Simulation summary

- (2×1)-reconstructed Si(100) surface with each dimer atom capped by a single H, those unreacted Si-H bonds that were held in place (7 per cell) around the step Si-H* + BCl3 → Si-BCl2* + HCl, 1.2 nm² cell: finite-field PBEsol (remark: not checked against measurements; the product may have lower forms; each bond is taken as a local mode) total IR intensity of their stretching modes after the reaction step (electric field normal to the surface) 66 km/mol
- amorphous 3:1:1 indium-gallium-zinc oxide, Ga atom (bonded to 4 O; 3.20 Å from the defect) at interstitial H (charge -1; as H on metal; nearest metals In at 1.8 Å, In at 2.3 Å, In at 2.7 Å, In at 3.0 Å and Ga at 3.2 Å): HSE06 on r2SCAN geometries (remark: such values missed their lab check; a learned potential made the glass; usually not the lowest form at this charge) ⁷¹Ga NMR quadrupolar coupling parameter C_Q -16.2 MHz
- gaseous YEt2(OH), name: diethyl(hydroxo)yttrium: binary-encounter-Bethe (BEB) theory on G0W0 levels//ωB97X-D3(BJ) (remark: not checked against measurements) total EI cross section (50 eV) 19.4 Å², total EI cross section (70 eV) 20.2 Å², total EI cross section (100 eV) 19.5 Å², total EI cross section (200 eV) 15.3 Å², total EI cross section (500 eV) 8.92 Å², total EI cross section (1000 eV) 5.39 Å²
- β-trisilicon tetranitride, Ta_{i} defect, net spin 2 μB at charge +3 and 3 μB at charge +2: HISS (remark: such values missed their lab check) photoluminescence linewidth at 0 K for recombination of a conduction-band electron with the defect in charge state +3 0.53 eV